DFT (r2SCAN) gives a bismuth substitutional next to a carbon substitutional in diamond cubic silicon in Fd-3m (charge 0, C3v symmetry, atom: the defect's C, with 3 Si and 1 Bi as neighbours) a highest single-atom vibrational wavenumber with all other atoms frozen of 633 1/cm, a single-atom vibrational frequency along the axis of intermediate stiffness with all other atoms frozen of 622 1/cm and a lowest principal Einstein frequency of the atom with the rest of the lattice held fixed of 328 1/cm.

RPBE at r²SCAN's lattice predicts that Al on Si's site next to Al on Si's site in α-quartz SiO2 in P3221 (charge -1, C1 symmetry, atom: the defect's Al, with 4 O as neighbours) has a highest single-atom vibrational wavenumber with all other atoms frozen of 555 1/cm.

DFT (r2SCAN) gives a substitutional scandium impurity at the hafnium site next to an interstitial hydrogen atom in monoclinic hafnia in P2$_{1}$/c (charge 0, C1 symmetry, atom: the defect's H, with 1 O and 1 Sc as neighbours) a highest single-atom vibrational wavenumber with all other atoms frozen of 3254 1/cm, a single-atom vibrational frequency along the axis of intermediate stiffness with all other atoms frozen of 931 1/cm and a lowest principal Einstein frequency of the atom with the rest of the lattice held fixed of 824 1/cm.

DFT (r2SCAN) gives a substitutional carbon impurity at the oxygen site next to a substitutional carbon impurity at the oxygen site in monoclinic zirconium dioxide (charge 0, at a 4-fold site of O and a 3-fold site of O, C1 symmetry, atom: one of the defect's two C, with 1 C, 4 Zr and 1 O as neighbours) a highest single-atom vibrational wavenumber with all other atoms frozen of 983 1/cm, a single-atom vibrational frequency along the axis of intermediate stiffness with all other atoms frozen of 731 1/cm and a lowest principal Einstein frequency of the atom with the rest of the lattice held fixed of 466 1/cm.

RPBE at r²SCAN's lattice gives interstitial O in 4H-SiC in P63mc (4H polytype, charge -2, C3v symmetry, atom: the defect's O, with 4 Si as neighbours) (remark: further local modes may be missing) a highest single-atom vibrational wavenumber with all other atoms frozen of 651 1/cm.

RPBE at r²SCAN's lattice predicts that an oxygen self-interstitial in InGaZnO$_{4}$ (IGZO) in P2/m (Ga and Zn ordered in rows, charge -2, C1 symmetry, atom: the defect's O, with 1 Ga and 3 Zn as neighbours) (remark: the defect has a further local mode, which wasn't calculated; may depend on the cell's size and k-points) has a highest single-atom vibrational wavenumber with all other atoms frozen of 569 1/cm.

HSE06 at r²SCAN's lattice predicts that a silicon self-interstitial in β-silicon nitride (charge +2, C1 symmetry, atom: the defect's Si, with 4 N as neighbours) has a highest single-atom vibrational wavenumber with all other atoms frozen of 319 1/cm.